[HSE] baddeleyite (zirconium(IV) oxide), substitutional Y on the Zr site neighboring substitutional N on the O site, charge -1, spin 1/2, on the O site with 4 Zr at a mean 2.21 Å, about C1 symmetry, nucleus: O with 3 Zr at 2.14 to 2.21 Å and 1 Y at 2.25 Å, 2.75 Å from the atom with the most spin (remark: this charge is never the stable one): isotropic ¹⁷O hyperfine coupling a = -6.63 MHz, axial ¹⁷O hyperfine coupling b (A∥ = a + 2b) = -4.05 MHz, quadrupole coupling eQVzz/h of ¹⁷O = 1.30 MHz, field-gradient asymmetry η = 0.63, net spin on the atom (in its Voronoi cell) = 0.022 electrons, net s spin on the atom (in its PAW sphere) = 0.001 electrons
[r2SCAN+rVV10] clean InN(0001)-2×2 with In adatoms, neutral Ca atom on In's site, 1.30 nm² cell (remark: this method missed its lab check; includes a rearrangement of the surface; its electronic state is in doubt; the polar slab has an unscreened field; the reference's carrier lies at the surface, so it depends on that one's depth): segregation energy from the fifth atomic layer to an adatom's place (negative if favourable) = 1.07 eV, segregation energy from the fifth atomic layer to the top atomic layer (a site that bears an adatom) (negative if favourable) = -0.61 eV, segregation energy from the fifth atomic layer to the top atomic layer (a threefold site) (negative if favourable) = -0.90 eV, segregation energy from the fifth atomic layer to the third atomic layer (negative if favourable) = -0.01 eV